{"compound": "trigonal Sr3SeS2", "space_group": "P-3m1", "method": "r2SCAN+rVV10", "F_vib(50 K) [meV per atom]": 27, "F_vib(100 K) [meV per atom]": 23, "F_vib(200 K) [meV per atom]": 2, "F_vib(298 K) [meV per atom]": -30, "F_vib(600 K) [meV per atom]": -171, "F_vib(1000 K) [meV per atom]": -418}
{"compound": "Sc2SeO6", "space_group": "P321", "method": "DFT-r2SCAN", "F_vib(50 K) [meV per atom]": 76, "F_vib(100 K) [meV per atom]": 76, "F_vib(200 K) [meV per atom]": 69, "F_vib(298 K) [meV per atom]": 57, "F_vib(600 K) [meV per atom]": -16, "F_vib(1000 K) [meV per atom]": -167}
{"compound": "hexagonal ZrCoSn", "space_group": "P-62m", "method": "DFT-r2SCAN", "F_vib(50 K) [meV per atom]": 30, "F_vib(100 K) [meV per atom]": 27, "F_vib(200 K) [meV per atom]": 9, "F_vib(298 K) [meV per atom]": -21, "F_vib(600 K) [meV per atom]": -153, "F_vib(1000 K) [meV per atom]": -389}
{"compound": "hexagonal TlV3O6(SeO3)2", "space_group": "P6_3", "method": "r2SCAN+rVV10", "F_vib(50 K) [meV per atom]": 72, "F_vib(100 K) [meV per atom]": 70, "F_vib(200 K) [meV per atom]": 59, "F_vib(298 K) [meV per atom]": 41, "F_vib(600 K) [meV per atom]": -48, "F_vib(1000 K) [meV per atom]": -221}
{"compound": "cubic Ag3VTe4", "space_group": "P-43m", "method": "r2SCAN+rVV10", "F_vib(50 K) [meV per atom]": 21, "F_vib(100 K) [meV per atom]": 13, "F_vib(200 K) [meV per atom]": -16, "F_vib(298 K) [meV per atom]": -57, "F_vib(600 K) [meV per atom]": -225, "F_vib(1000 K) [meV per atom]": -507}
{"compound": "orthorhombic SrMnO2I", "space_group": "Cmcm", "method": "r2SCAN+U", "F_vib(50 K) [meV per atom]": 48, "F_vib(100 K) [meV per atom]": 44, "F_vib(200 K) [meV per atom]": 27, "F_vib(298 K) [meV per atom]": 1, "F_vib(600 K) [meV per atom]": -118, "F_vib(1000 K) [meV per atom]": -334}
{"compound": "hexagonal Laves phase CaMg2", "method": "DFT-r2SCAN", "F_vib(50 K) [meV per atom]": 29, "F_vib(100 K) [meV per atom]": 26, "F_vib(200 K) [meV per atom]": 7, "F_vib(298 K) [meV per atom]": -22, "F_vib(600 K) [meV per atom]": -156, "F_vib(1000 K) [meV per atom]": -393}
{"compound": "CoIn2O4", "space_group": "Fd-3m", "method": "r2SCAN+U", "F_vib(50 K) [meV per atom]": 60, "F_vib(100 K) [meV per atom]": 58, "F_vib(200 K) [meV per atom]": 49, "F_vib(298 K) [meV per atom]": 31, "F_vib(600 K) [meV per atom]": -59, "F_vib(1000 K) [meV per atom]": -236}
{"compound": "rhombohedral La3PdO6", "space_group": "R-3", "method": "DFT-r2SCAN", "F_vib(50 K) [meV per atom]": 50, "F_vib(100 K) [meV per atom]": 48, "F_vib(200 K) [meV per atom]": 36, "F_vib(298 K) [meV per atom]": 16, "F_vib(600 K) [meV per atom]": -87, "F_vib(1000 K) [meV per atom]": -281}
{"compound": "monoclinic BaC2", "space_group": "C2/c", "method": "DFT-r2SCAN", "F_vib(50 K) [meV per atom]": 64, "F_vib(100 K) [meV per atom]": 59, "F_vib(200 K) [meV per atom]": 40, "F_vib(298 K) [meV per atom]": 10, "F_vib(600 K) [meV per atom]": -118, "F_vib(1000 K) [meV per atom]": -344}
{"compound": "orthorhombic WRu3", "space_group": "Pmmn", "method": "DFT-r2SCAN", "F_vib(50 K) [meV per atom]": 32, "F_vib(100 K) [meV per atom]": 29, "F_vib(200 K) [meV per atom]": 12, "F_vib(298 K) [meV per atom]": -16, "F_vib(600 K) [meV per atom]": -143, "F_vib(1000 K) [meV per atom]": -372}
{"compound": "half-Heusler NbIrSn", "method": "DFT-r2SCAN", "F_vib(50 K) [meV per atom]": 31, "F_vib(100 K) [meV per atom]": 27, "F_vib(200 K) [meV per atom]": 9, "F_vib(298 K) [meV per atom]": -20, "F_vib(600 K) [meV per atom]": -151, "F_vib(1000 K) [meV per atom]": -386}